formula & symmetry & case & theory & result \\
\hline
YbZrSi2 & Amm2 & (010) surface, 6.1 Å film & GGA-PBE & mean nearest-neighbor separation 2.639 angstrom; geometric slab thickness excluding atomic radii 4.733 angstrom; closest atom–atom distance 2.386 angstrom \\
In$_2$AlP$_2$As(11-20) & P3m1, #156 & 8.3 Å thick film & GGA-PBE & mean nearest-neighbor separation 2.473 angstrom; geometric slab thickness excluding atomic radii 6.838 angstrom; closest atom–atom distance 2.336 angstrom \\
IrCoSi4 & R-3m & (11-20) surface, 3.9 Å film & GGA-PBEsol & mean nearest-neighbor separation 2.275 angstrom; geometric slab thickness excluding atomic radii 2.028 angstrom; closest atom–atom distance 2.221 angstrom \\
Ge$_2$BiSbTe$_5$(010) & Cm, #8 & 6.1 Å thick film & r²SCAN & mean nearest-neighbor separation 2.769 angstrom; geometric slab thickness excluding atomic radii 3.481 angstrom; closest atom–atom distance 2.694 angstrom \\
carbon & Fmmm, #69 & atomically thin sheet, number of layers: 1 & rev-vdW-DF2 & mean nearest-neighbor separation 1.425 angstrom; thickness d from the bottommost to the topmost atom 0.000 angstrom; unit-cell edge length a 2.468 angstrom \\
Ga$_3$As$_2$Sb(010) & Imm2, #44 & 6.3 Å thick film & GGA-PBE & mean nearest-neighbor separation 2.531 angstrom; geometric slab thickness excluding atomic radii 4.639 angstrom; closest atom–atom distance 2.496 angstrom \\
HfMoO5 & Pmn21 & (100) surface, 9.6 Å film & GGA-PBEsol & mean nearest-neighbor separation 1.859 angstrom; geometric slab thickness excluding atomic radii 9.703 angstrom; closest atom–atom distance 1.683 angstrom \\
monoclinic HfO2 & P21/c & (010) surface, 7.7 Å film & r²SCAN & mean nearest-neighbor separation 2.002 angstrom; geometric slab thickness excluding atomic radii 6.717 angstrom; closest atom–atom distance 1.907 angstrom \\
Ta$_2$NbN$_3$(010) & Amm2, #38 & 8.8 Å thick film & GGA-PBEsol & mean nearest-neighbor separation 2.143 angstrom; geometric slab thickness excluding atomic radii 7.168 angstrom; closest atom–atom distance 2.036 angstrom \\
PdWO$_4$ & Cmmm, #65 & atomically thin sheet, N = 2 layers & rev-vdW-DF2 & mean nearest-neighbor separation 1.949 angstrom; thickness d from the bottommost to the topmost atom 6.616 angstrom; average interlayer spacing 4.105 angstrom \\
hcp technetium(0001) & P6$_3$/mmc, #194 & 13.2 Å thick film & GGA-PBE & mean nearest-neighbor separation 2.606 angstrom; geometric slab thickness excluding atomic radii 10.87 angstrom; closest atom–atom distance 2.588 angstrom \\
ordered YSc$_{0.5}$In$_{0.5}$N$_2$(110) & P4mm, #99 & 4.7 Å thick film & GGA-PBEsol & mean nearest-neighbor separation 2.218 angstrom; geometric slab thickness excluding atomic radii 2.413 angstrom; closest atom–atom distance 2.081 angstrom \\